{"compound": "a-HfO2/a-Al2O3 stack", "system": "O vacancy (charge 0; 0.5 Å into the amorphous HfO2 from the interface; nearest its centre are Hf at 1.8 Å, Al at 1.8 Å and O at 2.2 Å) in a stack", "method": "PBEsol on HSE06 geometries", "remark": "atoms' shifts narrowly missed their lab check; one small model of the interface", "initial-state contribution to the defect-induced Hf 4f binding-energy shift of an atom 1.8 Å from the defect's center [eV]": -0.61, "initial-state contribution to the defect-induced Al 2p binding-energy shift of an atom 1.8 Å from the defect's center [eV]": -0.52, "initial-state contribution to the defect-induced O 1s binding-energy shift of an atom 2.2 Å from the defect's center [eV]": 0.40, "initial-state contribution to the defect-induced Hf 4f binding-energy shift of an atom 2.4 Å from the defect's center [eV]": 0.01, "initial-state contribution to the defect-induced O 1s binding-energy shift of an atom 2.4 Å from the defect's center [eV]": 0.05, "initial-state contribution to the defect-induced O 1s binding-energy shift of an atom 2.5 Å from the defect's center [eV]": 0.17}
{"compound": "a-HfO2/ML-WSe2", "system": "O vacancy with added F (charge +1; 0.5 Å into the amorphous HfO2 from the interface; nearest its centre are F at 0.0 Å, Hf at 1.9 Å and O at 2.6 Å) in a stack", "method": "PBEsol on HSE06+D3(BJ) geometries", "remark": "atoms' shifts narrowly missed their lab check; one small model of the interface; includes a wider rearrangement of the stack; atoms move off their sites", "initial-state contribution to the defect-induced Hf 4f binding-energy shift of an atom 1.9 Å from the defect's center [eV]": -0.28, "initial-state contribution to the defect-induced O 1s binding-energy shift of an atom 2.6 Å from the defect's center [eV]": 0.42, "initial-state contribution to the defect-induced Se 3d binding-energy shift of an atom 2.7 Å from the defect's center [eV]": -0.18, "defect-induced O 1s core-level binding energy shift (initial-state approximation, mean of 2 atoms at 2.9 Å from the defect centre) [eV]": 0.05, "initial-state contribution to the defect-induced Se 3d binding-energy shift of an atom 2.9 Å from the defect's center [eV]": -0.12, "initial-state contribution to the defect-induced Se 3d binding-energy shift of an atom 3.2 Å from the defect's center [eV]": -0.25}
{"compound": "(010)-oriented monoclinic HfO2 between two (001)-oriented TiN electrodes", "system": "interstitial H (4.2 Å into the monoclinic HfO2(010) from the electrode's outer plane; nearest its centre are H at 0.0 Å, Hf at 2.0 Å and Hf at 2.0 Å) in a stack", "method": "PBEsol on r²SCAN geometries", "remark": "atoms' shifts narrowly missed their lab check; one small model of the interface; the stack has a lower, rebuilt form; includes a wider rearrangement of the stack; atoms move off their sites", "defect-induced ΔE_B(Hf 4f) (initial state, one atom 2.0 Å from the defect center, lower of 2 distinct values there) [eV]": -0.29, "initial-state Hf 4f core-level shift (CLS) in binding energy due to the defect for a single atom at 2.0 Å from its centre (higher in value of 2 inequivalent sites there) [eV]": 0.57, "initial-state contribution to the defect-induced O 1s binding-energy shift of an atom 2.4 Å from the defect's center [eV]": 0.15, "defect-induced initial-state O 1s binding-energy shift for one atom 2.6 Å from the defect center (3rd highest value among 3 site types at that distance) [eV]": -0.45, "initial-state O 1s core-level shift (CLS) in binding energy due to the defect for a single atom at 2.6 Å from its centre (2nd highest in value of 3 inequivalent sites there) [eV]": -0.22, "change in O 1s binding energy on introducing the defect (initial-state model, single-atom value, highest among 3 kinds of site 2.6 Å from the defect centre) [eV]": 0.54}
{"compound": "a-HfO2/a-In2O3 stack", "system": "O vacancy with 2 La in place of 2 Hf beside it (charge 0; 1.6 Å into the amorphous HfO2 from the interface; nearest its centre are La at 1.7 Å, La at 1.7 Å and O at 2.0 Å) in a stack", "method": "PBEsol on HSE06 geometries", "remark": "atoms' shifts narrowly missed their lab check; one small model of the interface; includes a wider rearrangement of the stack", "initial-state contribution to the defect-induced Hf 4f binding-energy shift of an atom 3.1 Å from the defect's center [eV]": -0.32, "initial-state contribution to the defect-induced In 3d binding-energy shift of an atom 3.3 Å from the defect's center [eV]": 0.29, "defect-induced O 1s core-level binding energy shift (initial-state approximation, mean of 2 atoms at 3.4 Å from the defect centre) [eV]": -0.01, "initial-state contribution to the defect-induced O 1s binding-energy shift of an atom 3.6 Å from the defect's center [eV]": 0.05, "initial-state contribution to the defect-induced O 1s binding-energy shift of an atom 3.7 Å from the defect's center [eV]": 0.18, "defect-induced ΔE_B(O 1s) (initial state, one atom 3.8 Å from the defect center, lower of 2 distinct values there) [eV]": -0.27}
{"compound": "monoclinic HfO2(001) on amorphous SiO2", "system": "O vacancy (charge +1; spin moment 1 μB; 5.9 Å into the monoclinic HfO2 from the interface; nearest its centre are Hf at 2.1 Å, Hf at 2.2 Å and Hf at 2.2 Å) in a stack", "method": "PBEsol on HSE06 geometries", "remark": "atoms' shifts narrowly missed their lab check; one small model of the interface", "initial-state contribution to the defect-induced Hf 4f binding-energy shift of an atom 2.1 Å from the defect's center [eV]": 0.27, "defect-induced ΔE_B(Hf 4f) (initial state, one atom 2.2 Å from the defect center, lower of 2 distinct values there) [eV]": 0.15, "initial-state Hf 4f core-level shift (CLS) in binding energy due to the defect for a single atom at 2.2 Å from its centre (higher in value of 2 inequivalent sites there) [eV]": 0.35, "initial-state contribution to the defect-induced O 1s binding-energy shift of an atom 2.3 Å from the defect's center [eV]": 0.53, "initial-state contribution to the defect-induced O 1s binding-energy shift of an atom 2.4 Å from the defect's center [eV]": 0.39, "initial-state contribution to the defect-induced O 1s binding-energy shift of an atom 2.5 Å from the defect's center [eV]": 0.36}